First-principles data

Calculations on YICl2 (Cmcm) with r2SCAN+rVV10 yield a calculated density of 4.27 g/cm³, an E_compound − E_competing phases of 37 meV per atom and an E_coh of 4.41 eV per atom.
Calculations on WAsS (R-3m) with vdW-DF-cx yield a calculated density of 8.80 g/cm³ and an E_compound − E_competing phases of 134 meV per atom.
With r2SCAN meta-GGA, we obtain for AgReN2 (P-6m2) a calculated density of 11.39 g/cm³, an E_compound − E_competing phases of -11 meV per atom and an E_coh of 5.00 eV per atom.
Calculations on CsNO3 (Pnma) with r2SCAN+rVV10 yield a calculated density of 3.65 g/cm³ and an E_coh of 3.95 eV per atom. Measurements on CsNO3 (α) find a density of 3.685 g/cm³ (293 K).
With r2SCAN+rVV10, we obtain for Co4Ge3Sb6Se3 (R-3) a calculated density of 7.18 g/cm³, an E_compound − E_competing phases of 43 meV per atom and an E_coh of 3.77 eV per atom.
Calculations on In4AsP3 (I-42m) with r2SCAN+rVV10 yield a calculated density of 4.99 g/cm³, an E_compound − E_competing phases of 2 meV per atom and an E_coh of 3.39 eV per atom.
Calculations on SrY2Sc2Si2S (P4/mmm) with r2SCAN meta-GGA yield a calculated density of 3.80 g/cm³, an E_coh of 4.91 eV per atom and a total density of states (TDOS) at E_F of 0.846 per eV per atom.
Calculations on Cs2La3BiTe4 (Cmmm) with r2SCAN+rVV10 yield a calculated density of 5.68 g/cm³ and an E_coh of 4.30 eV per atom.
Calculations on HgZr(BO3)2 (R-3) with r2SCAN meta-GGA yield a calculated density of 5.99 g/cm³, an E_compound − E_competing phases of 32 meV per atom and an E_coh of 6.03 eV per atom.
With r2SCAN+rVV10, we obtain for Te (R-3m) a calculated density of 6.66 g/cm³, an E_coh of 2.43 eV per atom and a total density of states (TDOS) at E_F of 0.539 per eV per atom. When Te (P3121) is measured, the cohesive energy is 196.7 kJ/mol (standard enthalpy of atomisation). When Te (hexagonal chains, P3121) is measured, the density is 6.25 g/cm³ (298 K).
With r2SCAN+rVV10, we obtain for orthorhombic KSCN a calculated density of 2.00 g/cm³, an E_compound − E_competing phases of 30 meV per atom and an E_coh of 4.67 eV per atom. Experimentally, KSCN (Pbcm) has a density of 1.886 g/cm³ (printed as relative density).
Calculations on Hf2Al3C4 (P63/mmc) with r2SCAN meta-GGA yield a calculated density of 7.65 g/cm³, an E_compound − E_competing phases of 0 meV per atom, an E_coh of 6.61 eV per atom and a total density of states (TDOS) at E_F of 0.09 per eV per atom.